Calculations on Zn6Sn5Sb12 (I-43m) with HSE06 hybrid DFT yield a calculated min. direct gap of 0.47 eV.

With r2SCAN meta-GGA, we obtain for NaLiB2C2 (Pbam, #55) an atomic volume of 9 A^3/atom.

Calculations on RbMn4O8 (C2/m, #12) with r2SCAN meta-GGA yield a modulus of rigidity of 63 GPa and a Young's modulus (Y) of 166 GPa.

Calculations on MgVO2 (P4/mmm, #123) (temperature: 300) with Boltzmann equation in the hybrid HSE06 yield a mode-averaged relative phonon linewidth ⟨Γ/ω⟩ (HSE06 + BTE, 300 K) of 0.90 % and an off-diagonal fraction κ_OD/κ_L at room temperature from phonon Boltzmann transport at the HSE06 level of 0.00 %.

Calculations on HgCdS2 (I-42d) (temperature: 300) with r²SCAN+rVV10 yield a lattice thermal conductivity along [001] at room temperature obtained by solving the BTE with r2SCAN force constants of 0.72 W m-1 K-1.

With HSE06 hybrid DFT, we obtain for In2ThF6 (P-62m, #189) a calculated band gap of 3.0 eV.

With r²SCAN+rVV10, we obtain for the (10-11) surface plane of RbCu3Se2 (R-3m, #166) (remark: perhaps lowered by a distortion) a surface energy of 0.2 J/m2.

With r2SCAN meta-GGA, we obtain for Sr10(AsO4)6(O2) (P-3, #147) (temperature: 300) a lattice thermal conductivity along [001] at room temperature obtained by solving the BTE with r2SCAN force constants of 1.02 W m-1 K-1.